Simulation summary

We ran r2SCAN on MgZrAu4 [C2/m] and found that its volume is 18 Å^3/atom.
We ran r2SCAN on MgNi3B2 [P6422] and found that its volume is 10 Å^3/atom.
When Ba4HfO6 [R-3c, #167] is calculated with HSE06, the volume is 18 Å^3/atom.
When CuSe6Cl2 [P-1, #2] is calculated with r2SCAN, the volume is 27 Å^3/atom.